According to ωB97M-V/SMD//B3LYP-D4, the transition state of the aqueous hydrolytic cleavage of W-O in WO2(OH)-OWO2OH (WO3 model cluster) (2 further explicit waters, in pure water, hydrolysis; at this point: W-O breaks) has a Wiberg index of the scissile W–O bond to the leaving group of 0.05, an IAO partial charge of the central W of 2.14 e and an IAO-derived partial atomic charge on the O being displaced of -0.72 e.